DFT results

| crystal | case | method | remark | F–O bond length to the adsorbate [Å] |
|---|---|---|---|---|
| fluorinated α-Al2O3(0001) (15.3 bridging F/nm²) | surface F atom (bonded to O of the adsorbate; 1.4 Å above the adsorbate-free surface's top heavy atom) beside reacted atomic O (turned into FO (with F from the slab, on Al)), 0.73 nm⁻² coverage | r²SCAN+rVV10 | other products may be lower | 1.43 |